[RPBE-D3(0) on r²SCAN+rVV10 geometries] one C atom on free-standing monolayer h-BN with a divacancy (remark: r2SCAN+rVV10 missed the one such barrier measured; only between two bound sites, not for getting free; the top is a crossing of two spin states, not a saddle; partly strain, at r2SCAN+rVV10's lattice constant): barrier height for translocation through the sheet starting from where it lands = 0.90 eV